Simulation summary

GeMe(tBu)(NMe2)2, 120 °C was studied in B3LYP-D3(BJ), where its energy of the transition state on the oxide equals 0.04 eV and its energy of reaction on the oxide equals -0.69 eV. Within PBE-D3, SiMe(NMe2)3, 200 °C is found to have an energy of the transition state on the oxide of 0.34 eV, an energy of reaction on the oxide of -0.74 eV and a base-10 logarithm of the coverage fraction on the slower surface of -8.05. Within B3LYP-D3(BJ), SiMe3(OiPr), 220 °C is found to have an energy of the transition state on the oxide of 0.98 eV and an energy of reaction on the oxide of -0.29 eV. Within B3LYP-D3(BJ), SiH2Cl2 (T = 100 °C) is found to have an energy of the transition state on the oxide of 0.45 eV and an energy of reaction on the oxide of -0.41 eV. Within B3LYP-D3(BJ), trimethyl trithioborate (100 °C) is found to have an energy of the transition state on the oxide of 0.75 eV and an energy of reaction on the oxide of -0.53 eV. Within PBE-D3, SiMe(N1CCC1)3, 120 °C is found to have an energy of the transition state on the oxide of -0.04 eV and an energy of reaction on the oxide of -0.65 eV. Within PBE-D3, SiH2(NEt2)2, 100 °C is found to have an energy of the transition state on the oxide of -0.03 eV, an energy of reaction on the oxide of -0.70 eV, a common logarithm of the selectivity for the oxide surface of 7.52 and a log10 of the exposure required for full coverage of the hole, in Pa·s of 3.39. Within B3LYP-D3(BJ), SiEt3(SMe), 300 °C is found to have an energy of the transition state on the oxide of 1.10 eV and an energy of reaction on the oxide of -0.80 eV.